First-principles data

We ran rev-vdW-DF2 on nitrogen interstitial in the subsurface region of TaSi2(10-12) (Si-terminated) (1.0 × 10¹⁴ N atoms/cm², most stable position in the 2.15–4.3 Å depth range) and found that its distance from the nitrogen atom to its nearest tantalum neighbor is 2.26 Å.